First-principles data

GGA-PBE gives the (010) surface of CrO4Ti in Cmmm (9.7 Å film) a surface energy of 0.50 J/m².
GGA-PBEsol gives the (100) surface of diiron arsenide in P4/nmm (5.4 Å film) a work function of 4.59 eV.